First-principles data

Within GGA-PBEsol, tetragonal Ru4FeIr4 (101) [I4/mmm, #139] (13.6 Å thick layer) is found to have a DOS near E_F (about ±0.2 eV) of 1.127 states/eV per atom, a spin polarization near E_F of -2.24 % and a highest spin magnetic moment among all atomic sites of 2.459 μB.
Within GGA-PBEsol, trigonal HfNi2As2 (11-20) [P-3m1, #164] (5.9 Å thick layer) is found to have a DOS near E_F (about ±0.2 eV) of 0.661 states/eV per atom.
tetragonal YCo2Ge2 (100) [I4/mmm, #139] (7.8 Å thick layer) was studied in HSE, where its DOS near E_F (about ±0.2 eV) equals 0.426 states/eV per atom.
Within rMS-RPBEl, the (100) surface of SrZnGa2Sn [Imm2] (8.9 Å film) (remark: doubtful) is found to have a DOS near E_F (about ±0.2 eV) of 0.345 states/eV per atom.
Ag2Zn2Sn [P4/mbm] was studied in GGA-PBEsol, where its DOS near E_F (about ±0.2 eV) equals 0.280 states/eV per atom.
Within GGA-PBEsol, rhombohedral La2RuSi (11-20) [R3m, #160] (6.3 Å thick layer) is found to have a DOS near E_F (about ±0.2 eV) of 0.992 states/eV per atom.
The (001) surface of CrPd4 [I4/m] (5.8 Å film) was studied in HSE (remark: not the ground state), where its DOS near E_F (about ±0.2 eV) equals 0.375 states/eV per atom, its spin polarization near E_F equals 35.56 % and its highest spin magnetic moment among all atomic sites equals 3.786 μB.
monoclinic RhCuSe4 [P2/m, #10] was studied in r²SCAN, where its DOS near E_F (about ±0.2 eV) equals 0.150 states/eV per atom.